Calculated properties

Within r2SCAN+rVV10, a full inhibitor layer of hexafluoroacetylacetone (enol) (bound by Hhfac → C5HO2F6* + ½ H2) on bare Mo(110) slab (1.54 nm² slab cell, inhibitor loading 2.6 molecules/nm²) is found to have a work function of 5.13 eV.
an overlayer of CN on the N-terminated (10$\bar{1}$1) surface of ε-TaN (1.12 nm² of surface per periodic cell) was studied in rev-vdW-DF2 (remark: lies above a mixture of thinner and denser layers in rev-vdW-DF2), where its work function (8.9 per nm²) equals 7.75 eV and its mean Bader charge per adsorbate (8.9 per nm²) equals -0.46 e.
A free-standing (110) nanofilm (thickness 1.88 nm) of cubic scandium trialuminide in #221 (13-atomic-layer slab with two Al-terminated surfaces) was studied in RPBE on rescaled r2SCAN geometries (remark: this method missed its lab check on elements' work functions), where its work function equals 3.99 eV.
Within rev-vdW-DF2, an adlayer of SiF on the Si termination of NbSi$_2$(10$\bar{1}$2) (1.53 nm² of surface per periodic cell) is found to have a work function (7.8 per nm²) of 6.09 eV, a mean Bader charge per adsorbate (7.8 per nm²) of -0.13 e, a work function (9.8 per nm²) of 6.18 eV and a mean Bader charge per adsorbate (9.8 per nm²) of -0.11 e.
Within rev-vdW-DF2, PF$_3$ on Ni-terminated delta-Ni$_2$Si(100), cell setting b < a < c (1.05 nm² of surface per periodic cell) is found to have a work function (3.8 per nm²) of 5.49 eV, a mean Bader charge per adsorbate (3.8 per nm²) of 0.00 e, a work function (4.8 per nm²) of 5.58 eV, a mean Bader charge per adsorbate (4.8 per nm²) of -0.01 e, a work function (5.7 per nm²) of 5.55 eV and a mean Bader charge per adsorbate (5.7 per nm²) of -0.01 e.
H-covered Ni(100) at a coverage of 16.7 H atoms/nm², starting from the clean surface (simulation cell with a 0.96 nm² cross-section parallel to the surface) was studied in r2SCAN+rVV10 (remark: this method missed its lab check on level shifts), where its work function equals 5.04 eV and its change in work function from the unmodified surface equals -0.01 eV.
Within rev-vdW-DF2, H adatom overlayer on Ir(111) (1.03 nm² of surface per periodic cell) is found to have a work function (1.0 per nm²) of 5.73 eV, a mean Bader charge per adsorbate (1.0 per nm²) of -0.06 e, a work function (3.9 per nm²) of 5.67 eV, a mean Bader charge per adsorbate (3.9 per nm²) of -0.06 e, a work function (5.8 per nm²) of 5.64 eV and a mean Bader charge per adsorbate (5.8 per nm²) of -0.05 e.
Within rev-vdW-DF2, an adlayer of atomic H on Si/Ti-terminated Ti5Si3(0001) (1.44 nm² cell) is found to have a work function (2.1 per nm²) of 4.51 eV, a work function (4.2 per nm²) of 4.53 eV, a mean Bader charge per adsorbate (4.2 per nm²) of -0.64 e, a work function (14.6 per nm²) of 4.35 eV, a mean Bader charge per adsorbate (14.6 per nm²) of -0.62 e and a work function (23.6 per nm²) of 4.70 eV.
A free-standing (110) nanofilm (thickness 0.67 nm) of cubic elemental rhodium in #225 (5 atomic planes, ordered array of 9.8 N adatoms per nm² on the upper surface) was studied in PBEsol on rescaled r2SCAN geometries (remark: this method missed its lab check on elements' work functions), where its work function (mean of the top and bottom faces) equals 4.74 eV.
Within rev-vdW-DF2, an adlayer of NH on Ru(10-11) (0.93 nm² cell) is found to have a work function (13.0 per nm²) of 2.88 eV, a mean Bader charge per adsorbate (13.0 per nm²) of -0.63 e, a work function (15.1 per nm²) of 3.47 eV and a mean Bader charge per adsorbate (15.1 per nm²) of -0.54 e.
an adlayer of atomic F on Si-terminated TaSi2(10-12) (1.53 nm² cell) was studied in rev-vdW-DF2, where its work function (0.7 per nm²) equals 5.18 eV, its mean Bader charge per adsorbate (0.7 per nm²) equals -0.87 e, its work function (2.0 per nm²) equals 5.26 eV, its mean Bader charge per adsorbate (2.0 per nm²) equals -0.86 e, its work function (5.9 per nm²) equals 5.85 eV and its mean Bader charge per adsorbate (5.9 per nm²) equals -0.86 e.
Cl-covered Ag(111) at a coverage of 4.6 Cl atoms/nm², starting from the clean surface (simulation cell with a 0.86 nm² cross-section parallel to the surface) was studied in r2SCAN+rVV10 (remark: this method missed its lab check on level shifts), where its work function equals 5.82 eV and its change in work function from the unmodified surface equals 1.31 eV.
Within r2SCAN+rVV10, a pseudomorphic Al overlayer on Ag(111) (3 ML film) is found to have a work function of 4.04 eV, a shortest distance from the first layer to substrate Ag of 2.74 Å, a Bader charge per atom of the first layer of 0.40 e and a magnitude of the top layer's Hirshfeld spin moment per atom of 0.00 μB.
NiAl(110) slab with Al/Ni termination and a CH$_2$CHCH$_2$ adsorbate layer (0.94 nm² of surface per periodic cell) was studied in rev-vdW-DF2, where its work function (4.3 per nm²) equals 3.65 eV, its mean Bader charge per adsorbate (4.3 per nm²) equals -0.64 e, its work function (5.3 per nm²) equals 3.97 eV, its mean Bader charge per adsorbate (5.3 per nm²) equals -0.60 e, its work function (8.5 per nm²) equals 4.25 eV and its mean Bader charge per adsorbate (8.5 per nm²) equals -0.64 e.
Within rev-vdW-DF2, an adlayer of PtCp on Pt(111) (1.29 nm² of surface per periodic cell) is found to have a work function (0.8 per nm²) of 4.63 eV, a mean Bader charge per adsorbate (0.8 per nm²) of 0.40 e, a work function (3.1 per nm²) of 3.98 eV, a mean Bader charge per adsorbate (3.1 per nm²) of 0.00 e, a work function (5.4 per nm²) of 4.31 eV and a mean Bader charge per adsorbate (5.4 per nm²) of 0.03 e.
Within PBEsol on rescaled r2SCAN geometries, a free-standing 1.06 nm diameter [100] nanowire of MoSi2 in I4/mmm (21 atoms per repeat, as Mo7Si14) (remark: this method missed its lab check on elements' work functions) is found to have a work function of 4.74 eV.
Within RPBE on rescaled r2SCAN geometries, a free-standing 0.48 nm thick (111) film of Nb in Im-3m (5 atomic layers) (remark: this method missed its lab check on elements' work functions) is found to have a work function of 3.49 eV.
an adlayer of C$_2$H$_5$ on the Al termination of Al$_3$Ta(110) (1.4 nm² of surface per periodic cell) was studied in rev-vdW-DF2, where its work function (4.3 per nm²) equals 4.51 eV, its mean Bader charge per adsorbate (4.3 per nm²) equals -0.69 e, its work function (5.0 per nm²) equals 4.51 eV, its mean Bader charge per adsorbate (5.0 per nm²) equals -0.68 e, its work function (5.7 per nm²) equals 4.52 eV and its mean Bader charge per adsorbate (5.7 per nm²) equals -0.67 e.
Within rev-vdW-DF2, HfN(100) slab with Hf/N termination and a CH$_3$ adsorbate layer (1.03 nm² of surface per periodic cell) (remark: the surface itself rearranges; at best metastable in rev-vdW-DF2; a forced packing, past saturation; the program warned about an electronic state) is found to have a work function (13.6 per nm²) of 4.19 eV and a mean Bader charge per adsorbate (13.6 per nm²) of -0.39 e.
A free-standing (110) nanofilm (thickness 0.57 nm) of tetragonal copper dialuminide in #140 (atomic layers: 5, termination: Al on both faces, as-cut spacing to next Al layer: 1.35 Å, adsorbate: ordered N on top face, coverage: 4.9 atoms/nm²) was studied in RPBE on rescaled r2SCAN geometries (remark: this method missed its lab check on elements' work functions), where its work function (mean of the top and bottom faces) equals 4.14 eV.
Within RPBE//r2SCAN+rVV10, F-covered Al(100) at a coverage of 25.1 F atoms/nm², starting from the clean surface (simulation cell with a 1.27 nm² cross-section parallel to the surface) (remark: a rebuilt layer, which a real surface needn't reach; r2SCAN+rVV10 missed its lab check on level shifts) is found to have a work function of 4.43 eV and a change in work function from the unmodified surface of 0.19 eV.
Within r2SCAN+rVV10, a pseudomorphic W overlayer on Pd(111) (2 ML film) (remark: the slab's magnetism may be an artefact) is found to have a work function of 5.42 eV, a shortest distance from the first layer to substrate Pd of 2.71 Å, a Bader charge per atom of the first layer of 0.33 e, a magnitude of the top layer's Hirshfeld spin moment per atom of 0.01 μB and a top layer's d-band centre relative to the Fermi level of 0.20 eV.
Within rev-vdW-DF2, the CN adlayer on the Ni/Si-terminated NiSi(010) surface (b < a < c) (1.16 nm² of surface per periodic cell) (remark: lies above a mixture of thinner and denser layers in rev-vdW-DF2) is found to have a work function (8.7 per nm²) of 7.38 eV, a mean Bader charge per adsorbate (8.7 per nm²) of -0.74 e, a work function (10.4 per nm²) of 8.30 eV and a mean Bader charge per adsorbate (10.4 per nm²) of -0.67 e.
an adlayer of C$_2$H$_5$ on the Al termination of RuAl(100) (1.07 nm² of surface per periodic cell) was studied in rev-vdW-DF2, where its work function (8.4 per nm²) equals 4.68 eV, its mean Bader charge per adsorbate (8.4 per nm²) equals -0.71 e, its work function (9.3 per nm²) equals 4.73 eV and its mean Bader charge per adsorbate (9.3 per nm²) equals -0.71 e.